First-principles data

1. bulk SiGe (F-43m) in which 3.12% of the germanium sites are occupied by vanadium (impurity density 7.3×10²⁰ cm⁻³), periodically doped ordered alloy, neutral impurities, r2SCAN cell parameters from before doping, excluding SOC: r²SCAN (remark: not checked against measurements) average position of the lowest minority-spin V d state in the conduction band above E<sub>VBM</sub> 1.91 eV, E<sub>d</sub>,min − E<sub>V</sub> for the lowest minority-spin V d level in the conduction band 1.39 eV, top of the lowest minority-spin V d level in the conduction band above the valence band edge 2.51 eV, occupation of the lowest minority-spin V d level in the conduction band 0.0 %, V character of the lowest minority spin V d-derived conduction-band level 35 %